Calculated properties

At the PBEsol level, TaHf3C (space group Pm-3m, #221) shows a B_0 of 168 GPa.